Calculated properties

tetragonal tungsten monoboride was studied in DFT-PBEsol, where its formation energy equals -0.43 eV/atom. In the lab, WB (I41/amd) shows a formation enthalpy of -63 kJ/mol (α, tetragonal Bg α-MoB-type, 298 K).
Mg2MnGa6 (R-3m, rhombohedral) was studied in DFT-r2SCAN, where its formation energy equals -0.09 eV/atom.
Within DFT-r2SCAN, ZrRhGa (P-62m, hexagonal) is found to have a formation energy of -0.90 eV/atom.
Within DFT-HSE06, BiGaO3 (Pcca) is found to have a formation energy of -1.54 eV/atom.
stannite-type Cu2ZnGeTe4 was studied in DFT-r2SCAN, where its formation energy equals -0.23 eV/atom.
Ge(TeO3)2 (P2_1/c, monoclinic) was studied in HSEsol, where its formation energy equals -1.29 eV/atom.
Within DFT-r2SCAN, NdBiTe (P4/nmm, tetragonal) is found to have a formation energy of -1.29 eV/atom.
Within DFT-r2SCAN, Cu2ZnGeTeS3 (P1, triclinic) is found to have a formation energy of -0.44 eV/atom.
Within DFT-r2SCAN, TiTaTc2 (Fm-3m) is found to have a formation energy of -0.59 eV/atom.
Within DFT-r2SCAN, ThCu6Al6 (Immm, orthorhombic) is found to have a formation energy of -0.34 eV/atom.
anti-ReO3 cuprous nitride was studied in DFT-r2SCAN, where its formation energy equals 0.24 eV/atom. As measured, it has a formation enthalpy of 74.4 kJ/mol (D0_9, 298.15 K).
Within r²SCAN+rVV10, BaAu2SnS4 (C2221) is found to have a formation energy of -0.89 eV/atom.
Within r²SCANh, Zn2ScSbO6 (R3) is found to have a formation energy of -2.17 eV/atom.
SrCaYRuO6 (Pc) was studied in DFT-r2SCAN, where its formation energy equals -2.72 eV/atom.
Within r²SCAN+rVV10, TaNi2Rh (Amm2, orthorhombic) is found to have a formation energy of -0.44 eV/atom.
Within DFT-HSE06, NaCd2InS4 (Pmn21) is found to have a formation energy of -0.88 eV/atom.
Within r²SCAN+rVV10, HgIn2Ga2As4S (R3m, rhombohedral) is found to have a formation energy of -0.35 eV/atom.
Within DFT-r2SCAN, Sr2GdBiO6 (P2_1/c, monoclinic) is found to have a formation energy of -2.63 eV/atom.
V2MoMnB4 (Pmm2, orthorhombic) was studied in DFT-r2SCAN, where its formation energy equals -0.69 eV/atom.
Mg2CdZn2Te5 (I-4m2) was studied in r²SCAN+rVV10, where its formation energy equals -0.71 eV/atom.
Within DFT-r2SCAN, NaAuGe (Pnma, orthorhombic) is found to have a formation energy of -0.29 eV/atom.
Within DFT-r2SCAN, BaAuP (P6_3/mmc, hexagonal) is found to have a formation energy of -1.04 eV/atom.
alpha-Sn (Fd-3m) was studied in r²SCAN+rVV10, where its formation energy equals 0.00 eV/atom. When it is measured, the formation enthalpy is -2.1 kJ/mol (gray tin, 298.15 K, relative to white tin).
Within DFT-r2SCAN, PaSc3Ru3 (R-3, rhombohedral) is found to have a formation energy of -0.44 eV/atom.